Calculated properties

Formula & Symmetry & Method & Formation energy per atom [eV/atom] \\
\hline
Zn2GeTe4 & I-42m & r²SCAN+rVV10 & -0.31 \\